First-principles data

| Crystal | Symmetry | System | Method | Remark | Result |
|---|---|---|---|---|---|
| amorphous In-Ga-Zn oxide (In:Ga:Zn = 1:2:1) | - | O atom (bonded to 1 In, 1 Ga and 1 Zn; 3.25 Å from the defect) at interstitial H (charge -1; as a hydroxyl; nearest metals Ga at 2.3 Å, Ga at 2.4 Å, In at 2.5 Å, Ga at 2.6 Å and In at 2.9 Å) | LAK on r2SCAN geometries | such values missed their lab check; a learned potential made the glass; metals trap two of the electrons, and in HSE06 such forms are almost never as stable as charge +1; includes a lasting rearrangement of the glass; the sign means little, as η is near 1 | ¹⁷O QCC (C_Q) -4.19 MHz |
| Ge | Fd-3m | ordered alloy with Si on 1 of 16 Ge sites, neutral Ge15Si cell of symmetry R3m, in tension along [111], other stresses relaxed | DFT (r2SCAN) | - | volumetric strain at a tensile strain of 15% 12.2 %; volumetric strain at a tensile strain of 17.5% 14.2 %; volumetric strain at a tensile strain of 20% 16.4 % |